Computed values

compound  space group  case  functional  work function [eV]
orthorhombic Bi<sub>2</sub>Ca(001)  No. 63  6.8 Å film  r2SCAN  3.97